Simulation summary

compound	space group	case	method	remark	result
monoclinic MgMoF5	No. 15	Na incorporated on the Mg sublattice (Na_{Mg}), 1 out of 4	r2SCAN meta-GGA	not the ground state	total magnetic moment per cell 11 μ_B; maximum local spin moment 1.867 μ_B
monoclinic PtPdZn4	No. 12	-	HISS	-	density of electronic states g(E) within roughly 0.2 eV on either side of the Fermi level 0.216 states/eV per atom
trigonal Al4As3Sb	No. 156	neutral Li interstitial defect (Li_{i}), cell size N_atoms = 64	r2SCAN meta-GGA	-	largest displacement magnitude among host-lattice atoms 0.105 Å
Ruddlesden-Popper Ba2ZrO4(100) slab	No. 139	10.4 Å slab	HSE06 hybrid DFT	-	computed E_g (direct) 3.848 eV